First-principles data

| Crystal | Space group | Functional | Result |
|---|---|---|---|
| Sr<sub>4</sub>Rh<sub>4</sub>PbSi<sub>3</sub> | I4mm, no. 107 | DFT-PBEsol | near-Fermi-level density of states (DOS, window half-width ≈ 0.4 eV) 0.549 states/eV per atom; Voigt–Reuss–Hill shear modulus 26.68 GPa; E<sub>VRH</sub> 63.57 GPa; elastic tensor component C<sub>11</sub> 153.1 GPa; elastic tensor component C<sub>12</sub> 19.65 GPa; elastic tensor component C<sub>13</sub> 24.90 GPa |
| ZrRu2Sn | Fm-3m | DFT-r2SCAN | near-Fermi-level density of states (DOS, window half-width ≈ 0.4 eV) 0.199 states/eV per atom |